DFT results

| formula | system | theory | remark | result |
|---|---|---|---|---|
| Si(111) capped by a monolayer of H, one on each topmost Si | etch step (*Si)GeH(OH)2 + H2O(g) → *SiH + GeH(OH)3(g) (H2O breaking the last Ge-Si back bond), simulation cell with a 1.15 nm² cross-section parallel to the surface | HSE06-D3(BJ)//r²SCAN+rVV10 | not checked against measurements | pre-reaction adsorption energy, negative for a bound state -0.38 eV; overall reaction energy, separated reactants to separated products 0.33 eV; energy of reaction from the isolated reactants to the adsorbed products, without desorption 0.03 eV; desorption energy of the product molecule 0.30 eV |
| α-cristobalite SiO2(101) with 4.9 single Si-OH groups per nm² | reaction O-Hf(C5H5)(NMe2)2* + NH3 → O-Hf(NH2)(NMe2)2* + CpH (co-reactant's ligand exchange; following O-H* + HfCp(NMe2)3 → O-Hf(C5H5)(NMe2)2* + HNMe2; the grafted Hf is bonded to one O of the surface), cell cross-section 1.63 nm² parallel to the surface | r²SCAN+rVV10 | not checked against measurements | adsorption energy prior to reaction, negative for binding -0.74 eV; reaction energy ΔE, separated reactants → separated products 0.97 eV; energy change from the separated reactants to the separated products, at the energetically preferred site found 0.78 eV; energy of reaction from isolated reactants to adsorbed products, before any product desorbs 0.45 eV; desorption energy E_des (gaseous product) 0.53 eV |